Simulation summary

r²SCAN with HSE06 band edges run on wurtzite beryllium telluride, tellurium-site vacancy (remark: further charges may be stable) finished: photoluminescence linewidth at room temperature for recombination of a conduction-band electron with the defect in charge state +1 = 0.39 eV
r²SCAN run on Ni1.5Pd1.5B (Pnma, #62), configurationally random alloy finished: mixing enthalpy ΔH_mix = 81.7 meV/atom, symmetric Margules parameter W = 0.436 eV per shared site, volumetric mass density = 9.74 g/cm3, volume expansion relative to Vegard's rule = 1.6 %